Computed values

α-cristobalite SiO2(101) with a surface NH2 density of 4.9 nm⁻², reaction BuSH → SBu* + H* (by S-H scission, opening one of the surface's Si-O bonds; BuSH = butanethiol), lateral cell area: 1.63 nm² by ωB97M-V//r²SCAN+rVV10 (remark: r2SCAN+rVV10 missed its lab check on barriers; the slab has a lower form; the surface is metastable, as it has a lower form) => activation energy E_a referenced to the adsorbed state 2.01 eV, apparent barrier (transition state vs. separated reactants) 1.32 eV